Simulation summary

- (110) surface of molybdenum with a 2×1 superstructure of oxygen in threefold hollows at half-monolayer coverage, surface Mo atom (bonded to O and 10 Mo, and to O of the adsorbate; 1.0 Å below the adsorbate-free surface's top heavy atom) beside reacted Hf(MeCp)2Me(OMe) (split into C13H17HfO (on Mo and O) and CH3 (on Mo)), coverage 0.55 per nm²: PBEsol ΔSCF on r2SCAN+rVV10 geometries (remark: its lab check passed, but had no case like this; other products may be lower) Mo 3d5/2 BE (vs. EF, one-point calibration to experiment) 228.08 eV, Mo 3d5/2 chemical shift referenced to the substrate's own Mo 3d5/2 line 0.18 eV